{"compound": "initially bare tetragonal SrTiO3(001), SrO-ended, after replacing 5.0 O per nm² by S", "system": "1.21 nm² cell", "method": "r2SCAN+rVV10", "mean Bader charge (added S bonded to 4 Sr and 1 Ti) [e]": -1.36, "mean S-Ti bond length (added S bonded to 4 Sr and 1 Ti) [Å]": 2.607, "mean S-Sr bond length (added S bonded to 4 Sr and 1 Ti) [Å]": 2.859}